{"compound": "reaction Ni(Me-amd)* → Ni* + Me-amd* on Al-terminated Ni2Al3(10-11)", "system": "Me-amd: N,N'-dimethylacetamidinate", "method": "harmonic transition-state theory on r²SCAN+rVV10//rev-vdW-DF2", "remark": "the same calculation in rev-vdW-DF2 missed its lab check on barriers", "log10 kf(200 °C) in s⁻¹": 4.7, "log10 kf(300 °C) in s⁻¹": 6.1, "log10 kf(400 °C) in s⁻¹": 7.0, "log10 of the backward rate constant in site⁻¹ s⁻¹ at 300 °C and unit coverages": 4.6}
{"compound": "As at the coincidence interface of Mo(001) with TiN(001)", "system": "one solute atom per 0.79 nm², matched at 8:9 surface cells, rotated by 45°, TiN strained by -0.7% and -0.7%", "method": "r2SCAN", "remark": "this method missed its lab check; an idealized interface, with no sites tried inside the TiN", "change in Griffith work of interfacial separation per solute atom (Rice-Wang, negative if embrittling), solute on the molybdenum fracture surface [eV]": -1.42, "ΔW_sep (solute on the Mo fracture surface) [J m⁻²]": -0.29}
{"compound": "diamond-cubic Ge", "space_group": "Fd-3m", "system": "S on Ge's site next to interstitial F, at the measured lattice, charge +1, atom: F with 1 Ge at 1.90 Å, part of the defect", "method": "HSE06 ΔSCF on r²SCAN geometries", "remark": "such values missed their lab check, which had only other elements; one k-point can split like atoms by about 0.3 eV", "F 1s binding energy minus that of interstitial fluorine in charge state -1 [eV]": 1.94}
{"compound": "gaseous InMeF", "system": "name: fluoro(methyl)indium", "method": "G0W0@ωB97X-D3(BJ)//ωB97X-D3(BJ)", "remark": "not checked against measurements", "binding energy of occupied level 13 counted down from the HOMO, degenerate levels counted once [eV]": 33.6}
{"compound": "β-Si3N4(0001) with 6.0 NH2/nm² and 6.0 NH/nm²", "system": "band of the N-H stretch of weakly hydrogen-bonded NH bonded to Ru and Si (one mode per cell) at the reacting site after the step N-H* + Ru(EtCp)(dmpd) → N-Ru(EtCp)* + Hdmpd (dmpd = 2,4-dimethylpentadienyl), 1.5 nm² cell", "method": "rev-vdW-DF2", "remark": "such values missed their lab check in r2SCAN+rVV10; the product may have lower forms", "harmonic vibrational wavenumber ν̃ [cm^-1]": 3415}
{"compound": "uncovered (111) face of aluminum", "system": "Cl atom (bonded to Mo) of intact adsorbed MoCl5, coverage 0.91 per nm²", "method": "RPBE ΔSCF on r²SCAN+rVV10 geometries", "remark": "its lab check passed, but had no case like this; may be in another magnetic state; a charge-transfer final state, so the main line may lie higher", "Cl 2p3/2 core-level binding energy relative to EF (calibrated against one experimental peak) [eV]": 196.68}
{"compound": "O2* → 2 O* on Cp-precovered Rh(211) (1.7 Cp/nm²)", "system": "1.78 nm² cell", "method": "rev-vdW-DF2", "remark": "this method missed its lab check on clean surfaces' barriers; it may split as it lands; the search may have missed a lower arrangement of the layer", "activation energy (Ea) relative to the adsorbed reactant state [eV]": 0.20}
{"compound": "hydroxylated α-Al2O3(0001) surface with 15.3 bridging OH groups per nm²", "system": "O atom (bonded to C and In; accepting an H bond from O; one of 6 alike) of intact adsorbed In(acac)3, coverage 0.73 per nm²", "method": "HSE06 ΔSCF on r²SCAN+rVV10 geometries", "remark": "not checked against measurements", "core-level O 1s binding-energy shift (relative to O bonded to C and In in gaseous In(acac)3) [eV]": -0.92}